{"compound": "orthorhombic Al2NP", "space_group": "Pmm2, No. 25", "method": "DFT (PBEsol)", "formation energy [eV per atom]": -0.79}
{"compound": "monoclinic Au2SnS3", "space_group": "Cc, No. 9", "method": "vdW-DF3-opt1", "volume [Å³ per atom]": 22.8}
{"compound": "trigonal AgSb2", "space_group": "P-3m1, No. 164", "method": "OFR2", "remark": "doubtful", "mean Fermi velocity [10⁵ m/s]": 9.121}
{"compound": "Sc3S2", "space_group": "R-3m", "method": "DFT (r2SCAN)", "remark": "without LO-TO splitting", "highest zone-center phonon frequency [cm⁻¹]": 334}
{"compound": "tetragonal zircon bismuth vanadate", "space_group": "I4_1/amd, No. 141", "method": "WC", "remark": "doubtful: it includes the strain energy of another functional's geometry", "formation energy [eV per atom]": -2.00}
{"compound": "monoclinic NaAlSe2", "space_group": "C2/c, No. 15", "system": "-0.8% equibiaxial strain in (001)", "method": "PET-OMat-S+D3(BJ) (machine-learned potential)", "remark": "doubtful: it relaxed to a cell whose proportions differ from the given one's by over 8%", "energy relative to the unstrained cell [meV/atom]": 0.458, "mean in-plane stress, positive in tension [GPa]": -0.388}
{"compound": "orthorhombic CoCuAl2", "space_group": "Cmme, No. 67", "method": "PET-OMat-S (machine-learned potential)", "formation energy [eV per atom]": -0.38}
{"compound": "cubic Ti3SnO8", "space_group": "P-43m, No. 215", "method": "DFT (r2SCAN)", "lowest optical phonon at the zone centre (negative if imaginary) [cm⁻¹]": -218.3}
{"compound": "ScGa5N6", "space_group": "Cm", "method": "r2SCAN+D3(BJ)-ATM", "remark": "doubtful: it includes the strain energy of another functional's geometry", "energy of mixing from GaN and ScN in the F-43m structure [meV/atom]": 38.38}
{"compound": "monoclinic In6P4SbAs", "space_group": "Cm, No. 8", "method": "Hartree-Fock", "energy of mixing from In3P2As and In3P2Sb in the Cm structure [meV/atom]": 3.054}
{"compound": "monoclinic PbSiS2Se2", "space_group": "C2, No. 5", "method": "DFT (PBEsol)", "remark": "doubtful: the gap is so narrow that the bands may be inverted", "mean electron effective mass [electron masses]": 0.40}
{"compound": "hexagonal tungsten disilicide", "system": "+1.6% uniaxial deformation along [11-20]", "method": "DFT (LDA)", "energy relative to the unstrained cell [meV/atom]": 4.113, "uniaxial stress, positive in tension [GPa]": 6.166}
{"compound": "Sn2O3", "space_group": "P21/c", "system": "-2.25% biaxial strain in the (001) plane", "method": "hybrid DFT (HSE06)", "theoretical band gap [eV]": 2.15}
{"compound": "TaNbO2I4", "space_group": "Cm", "method": "rVV10", "remark": "doubtful: the cell and its end members may not have kept one structure", "energy of mixing from TaOI2 and NbOI2 in the C2/m structure [meV/atom]": -1.813}
{"compound": "trigonal Mg3Ir2ZnSi2", "space_group": "P3m1, No. 156", "method": "DFT (PBEsol)", "formation energy [eV per atom]": -0.56}
{"compound": "trigonal Cs3NaMoWO8", "space_group": "P3m1, No. 156", "system": "+1% equibiaxial strain in (0001)", "method": "WC", "theoretical smallest direct gap [eV]": 4.723}